DFT results

| Crystal | Space group | Case | Theory | Phonon thermal diffusivity [mm²/s] | Anharmonic phonon linewidth as a percentage of phonon frequency (weighted by heat capacity) |
|---|---|---|---|---|---|
| manganese(II) metaphosphate | C2/c, monoclinic | T/K = 300 | r2SCAN+U | 0.56 | 3.3 |